DFT results

Q: What does DD-PBE0 on r²SCAN geometries give for Zn_i in CDO (SiCOH), CH3/Si = 2/3 (total cell charge 0, mean over cells of the lowest-energy site) (remark: not checked against measurements; the glass is a bond-switching model)?
A: The solution energy (atomic Zn reference) is 0.13 eV.

Task: estimate the r²SCAN+rVV10 result for one triplet O2 molecule in hydrogenated amorphous silicon carbonitride (SiCN:H) with 21% H (modelled as Si46N32C26H28) (at one cell's lowest site, centred 2.18 Å from the nearest atom of the undisturbed glass, closest contact O to H 2.04 Å) (remark: not checked against measurements; the glass is a bond-switching model; the search can miss sites where the gas takes an electron or reacts; for the intact gas, which may also react with the glass; the gas is partly an ion, which semilocal DFT favours; some of the gas's spin passes to the glass; another electronic state may be lower).
Answer: E_sol (vs. free gas, < 0 if bound) -0.53 eV and ZPE correction to the solution energy 0.00 eV

Q: What does PBEsol on r²SCAN geometries give for Mnᵢ in TiN [Fm-3m] (remark: not checked against measurements)?
A: The dissolution energy of Mn, referenced to bulk Mn is 6.69 eV.

Q: What does r2SCAN give for interstitially incorporated Tl in amorphous InGaZnO₄ (net charge +1, Fermi energy at midgap, cell average over ground-state sites) (remark: not checked against measurements; a learned potential made the glass; charge or spin leaves the guest in some cells)?
A: The dissolution energy relative to bulk Tl is -0.80 eV and the solution energy (atomic Tl reference) is -2.88 eV.